Crystal; Symmetry; Case; Method; Remark; Result
IrGa₂; Immm, no. 71; -; DFT (LDA); -; density of states N(E) averaged over approximately E_F ± 0.4 eV 0.403 states/eV per atom
CrRu₃; Pm-3m, no. 221; -; DFT (r2SCAN); -; density of states N(E) averaged over approximately E_F ± 0.4 eV 1.088 states/eV per atom
Nb₃MoS₈; R3m, no. 160; under biaxial strain of -3% in the (0001) plane; GFN1-xTB (tight binding); doubtful: it relaxed to a cell whose proportions differ from the given one's by over 8%; "density of states N(E) averaged over approximately E_F ± 0.4 eV 0.815 states/eV per atom; strain energy 16.13 meV atom⁻¹; average of the two in-plane principal stresses (tension taken as positive) -5.589 GPa"
Ru₃IrGa₄; Im-3m, no. 229; -; DFT (r2SCAN); -; density of states N(E) averaged over approximately E_F ± 0.4 eV 0.658 states/eV per atom
ordered Ti₄FeZn₀.₅Cd₀.₅; I4/mmm, no. 139; ε = +1.5% along [001], all other strain components zero; HISS; -; "density of states N(E) averaged over approximately E_F ± 0.4 eV 0.474 states/eV per atom; strain energy 1.598 meV atom⁻¹; uniaxial stress σ (positive in tension) 2.234 GPa"
V; Pm-3n; -; vdW-DF3-opt2; -; density of states N(E) averaged over approximately E_F ± 0.4 eV 1.428 states/eV per atom
CaY2Cu2Au; I4mm; -; DFT (PBEsol); -; "density of states N(E) averaged over approximately E_F ± 0.4 eV 0.643 states/eV per atom; G_H 31.53 GPa; VRH Young's modulus 81.76 GPa; elastic stiffness coefficient c11 115.8 GPa; elastic stiffness coefficient c12 36.99 GPa; elastic stiffness coefficient c13 46.62 GPa"
Ta₂NbRu₆Pt₃; C2/m, no. 12; under an applied pressure of 6 GPa; DFT (PBEsol); -; density of states N(E) averaged over approximately E_F ± 0.4 eV 0.708 states/eV per atom
RhSi2; Fm-3m; -; SG4; -; density of states N(E) averaged over approximately E_F ± 0.4 eV 0.325 states/eV per atom
Pt₈Ag; I4/mmm, no. 139; -; DFT (r2SCAN); -; density of states N(E) averaged over approximately E_F ± 0.4 eV 1.312 states/eV per atom
VTaNbC₃; P-3m1, no. 164; constrained to the TiTaNbC₃ lattice; MS-B86bl; -; density of states N(E) averaged over approximately E_F ± 0.4 eV 0.433 states/eV per atom
Mn3CoSn8; P422; -; HSEsol; -; "density of states N(E) averaged over approximately E_F ± 0.4 eV 0.368 states/eV per atom; degree of spin polarisation around E_F -8.08 %; highest spin moment of any atom 4.293 μ_B"
Ca2Ir2GaSi; P4mm; -; rev-vdW-DF2; -; density of states N(E) averaged over approximately E_F ± 0.4 eV 0.411 states/eV per atom
PbNbP₂O₈; C2/m, no. 12; -; TM; doubtful: a missing or small moment may come from starting with too little spin, or none; density of states N(E) averaged over approximately E_F ± 0.4 eV 0.404 states/eV per atom
In₅B₂PSb₆; R3m, no. 160; -; DFT (r2SCAN); -; density of states N(E) averaged over approximately E_F ± 0.4 eV 0.075 states/eV per atom
GeSn3; Cmme; -; SOGGA; -; density of states N(E) averaged over approximately E_F ± 0.4 eV 0.170 states/eV per atom